Calculated properties

With r²SCAN, we obtain for LiTlHgF$_6$ (space group P-31c) a nearest neighbours (Li–F) of 2.03 Å, a nearest neighbours (Tl–F) of 2.17 Å and a nearest neighbours (Hg–F) of 2.31 Å.
Calculations on ordered Ga$_{0.25}$Al$_{0.75}$ (space group I4/mmm) with r²SCAN yield an absorption of a small sphere in water (400 to 700 nm) of 2.2 μm²/μm³ and an absorption of a small sphere in water (700 to 1350 nm) of 0.94 μm²/μm³.
With r²SCAN, we obtain for LaMgAl (space group P-62m) an absorption of a small sphere in water (400 to 700 nm) of 17 μm²/μm³ and an absorption of a small sphere in water (700 to 1350 nm) of 3.4 μm²/μm³.
With r²SCAN, we obtain for Li₂PaTaO₆ (space group No. 14) a field gradient Vzz (Ta) of -1.72 ×10²¹ V/m², a field gradient's asymmetry (Ta) of 0.41, a quadrupole coupling size (Ta) of 132 MHz and a highest NQR line (Ta) of 27.7 MHz.
Calculations on Ta$_3$Mo$_2$Mn (space group Cmmm) with r²SCAN yield a states at the Fermi level of 0.59 per eV per atom.
Calculations on Tl$_3$Np$_3$TiS$_8$ (space group R-3m) with r2SCAN+rVV10 yield a sizes of spin moments (with spin-orbit coupling, Np) of 3.35 μB, a sizes of spin moments (with spin-orbit coupling, Ti) of 0.43 μB and a net spin moment (with spin-orbit coupling) of 11.60 μB per formula unit.
Calculations on Tl$_3$In$_2$Br$_6$ (space group C2/m) with r2SCAN+rVV10 yield a states at the Fermi level of 0.099 per eV per atom.
With r²SCAN, we obtain for CaAg$_2$InS$_4$ (space group I-42m) a plasma frequency of 2.93 eV, a rms Fermi velocity of 6.74 ×10⁵ m/s, a resistivity times mean free path of 38.9 ×10⁻¹⁶ Ω m², a lowest plasma frequency of 0.37 eV, a highest plasma frequency of 3.57 eV and a resistivity times mean free path along best axis of 26.1 ×10⁻¹⁶ Ω m².
With r²SCAN, we obtain for Er4PdGa12 (space group Im-3m) a plasma frequency of 3.54 eV, a rms Fermi velocity of 6.60 ×10⁵ m/s and a resistivity times mean free path of 28.2 ×10⁻¹⁶ Ω m².
Calculations on ordered Sr$_{0.5}$Ca$_{0.5}$Ni$_5$ (space group Pmmm) with r²SCAN yield a volume of 13.8 Å³/atom.
Calculations on Sr$_3$Ir$_4$Zn$_4$ (space group I-43m) with r²SCAN yield a mean Bader charge (Sr) of 1.37 e, a mean Bader charge (Ir) of -1.03 e and a mean Bader charge (Zn) of 0.00 e.
Calculations on ZrNiAl-type LaPtSn with r²SCAN yield a nearest neighbours (Pt–Sn) of 2.84 Å and a nearest neighbours (La–Pt) of 3.13 Å.